Calculated properties

2H-molybdenum disulfide (space group P63/mmc, No. 194), nitrogen at the sulfur position complexed with tungsten at the molybdenum position (N_S–W_Mo), 2H polytype, at the measured lattice, charge 0, Cs symmetry, atom: the defect's N, with 1 W and 2 Mo as neighbours
functional: r²SCAN
highest single-atom vibrational wavenumber with all other atoms frozen: 590 cm⁻¹
Einstein wavenumber along the intermediate principal axis (all other atoms fixed): 555 cm⁻¹
ν̃_E (softest axis, all other atoms fixed): 537 cm⁻¹

4H-silicon carbide (space group P63mc, No. 186), sulfur at the carbon position complexed with titanium at the silicon position (S_C–Ti_Si), 4H polytype, charge +2, C3v symmetry, atom: the defect's S, with 3 Si and 1 Ti as neighbours
functional: PBEsol at r2SCAN's lattice
highest single-atom vibrational wavenumber with all other atoms frozen: 389 cm⁻¹

α-alumina, nitrogen at the oxygen position complexed with interstitial copper (N_O–Cu_i), charge +1, C1 symmetry, atom: the defect's N, with 4 Al and 1 Cu as neighbours
functional: r²SCAN
highest single-atom vibrational wavenumber with all other atoms frozen: 741 cm⁻¹
Einstein wavenumber along the intermediate principal axis (all other atoms fixed): 700 cm⁻¹
ν̃_E (softest axis, all other atoms fixed): 593 cm⁻¹
ωE (stiffest axis, all other atoms clamped, 80-site cell, 1 k-point): 753 cm⁻¹

diamond-cubic germanium, carbon at a substitutional site complexed with sulfur at a substitutional site (C_Ge–S_Ge), at the measured lattice, charge +1, C3v symmetry, atom: the defect's S, with 3 Ge as neighbours
functional: r²SCAN
highest single-atom vibrational wavenumber with all other atoms frozen: 251 cm⁻¹
Einstein wavenumber along the intermediate principal axis (all other atoms fixed): 251 cm⁻¹
ν̃_E (softest axis, all other atoms fixed): 194 cm⁻¹

bixbyite yttrium oxide, germanium at the yttrium position complexed with nitrogen at the oxygen position (Ge_Y–N_O), charge -2, C1 symmetry, atom: the defect's N, with 1 Ge and 3 Y as neighbours
functional: r²SCAN
highest single-atom vibrational wavenumber with all other atoms frozen: 650 cm⁻¹
Einstein wavenumber along the intermediate principal axis (all other atoms fixed): 482 cm⁻¹
ν̃_E (softest axis, all other atoms fixed): 429 cm⁻¹

zircon-type hafnium silicate, nitrogen at the oxygen position complexed with phosphorus at the silicon position (N_O–P_Si), charge +1, Cs symmetry, atom: the defect's P, with 3 O and 1 N as neighbours
functional: r²SCAN
highest single-atom vibrational wavenumber with all other atoms frozen: 781 cm⁻¹
Einstein wavenumber along the intermediate principal axis (all other atoms fixed): 692 cm⁻¹
ν̃_E (softest axis, all other atoms fixed): 662 cm⁻¹

2H-aluminum nitride, hafnium at the aluminum position complexed with interstitial hydrogen (Hf_Al–H_i), charge -1, C1 symmetry, atom: the defect's H, with 2 Al and 1 Hf as neighbours
functional: r²SCAN
highest single-atom vibrational wavenumber with all other atoms frozen: 1836 cm⁻¹
Einstein wavenumber along the intermediate principal axis (all other atoms fixed): 1481 cm⁻¹
ν̃_E (softest axis, all other atoms fixed): 1257 cm⁻¹

HfZrO4 (space group Pc), Si on Hf's site next to a vacancy of O, polar orthorhombic phase, Hf and Zr in alternate (001) planes, charge -1, at a 3-fold site of O, C1 symmetry, atom: the defect's Si, with 2 O as neighbours
functional: r²SCAN
highest single-atom vibrational wavenumber with all other atoms frozen: 448 cm⁻¹
Einstein wavenumber along the intermediate principal axis (all other atoms fixed): 425 cm⁻¹
ν̃_E (softest axis, all other atoms fixed): 201 cm⁻¹

monoclinic zirconia (space group P21/c, No. 14), oxygen self-interstitial complexed with the oxygen self-interstitial (O_i–O_i), charge +1, at a 3-fold site of O, C1 symmetry, atom: the defect's O with the longer distance to its nearest O, with 1 O and 3 Zr as neighbours
functional: r²SCAN
highest single-atom vibrational wavenumber with all other atoms frozen: 688 cm⁻¹
Einstein wavenumber along the intermediate principal axis (all other atoms fixed): 432 cm⁻¹
ν̃_E (softest axis, all other atoms fixed): 337 cm⁻¹

zinc-blende cadmium telluride, arsenic at the tellurium position complexed with phosphorus at the tellurium position (As_Te–P_Te), charge +2, C1 symmetry, atom: the defect's P, with 1 As and 3 Cd as neighbours
functional: r²SCAN
remark: the defect has a further local mode, which wasn't calculated
highest single-atom vibrational wavenumber with all other atoms frozen: 304 cm⁻¹
Einstein wavenumber along the intermediate principal axis (all other atoms fixed): 285 cm⁻¹
ν̃_E (softest axis, all other atoms fixed): 260 cm⁻¹

zinc-blende gallium antimonide (space group F-43m, No. 216), sulfur at the antimony position (S_Sb), charge +1, Td symmetry, atom: the defect's S, with 4 Ga as neighbours
functional: r²SCAN
highest single-atom vibrational wavenumber with all other atoms frozen: 202 cm⁻¹
Einstein wavenumber along the intermediate principal axis (all other atoms fixed): 201 cm⁻¹
ν̃_E (softest axis, all other atoms fixed): 200 cm⁻¹

m-hafnium oxide, niobium at the hafnium position complexed with silicon at the hafnium position (Nb_Hf–Si_Hf), charge -1, C1 symmetry, atom: the defect's Si, with 5 O as neighbours
functional: r²SCAN
highest single-atom vibrational wavenumber with all other atoms frozen: 543 cm⁻¹
Einstein wavenumber along the intermediate principal axis (all other atoms fixed): 500 cm⁻¹
ν̃_E (softest axis, all other atoms fixed): 431 cm⁻¹

BN (space group F-43m), C on N's site next to a vacancy of B, charge 0, C3v symmetry, atom: the defect's C, with 3 B as neighbours
functional: PBEsol at r2SCAN's lattice
highest single-atom vibrational wavenumber with all other atoms frozen: 954 cm⁻¹

beta-Ga2O3 (space group C2/m), Mg on Ga's site, charge -1, at a 6-fold site of Ga, Cs symmetry, atom: the defect's Mg, with 6 O as neighbours
functional: PBEsol at r2SCAN's lattice
highest single-atom vibrational wavenumber with all other atoms frozen: 387 cm⁻¹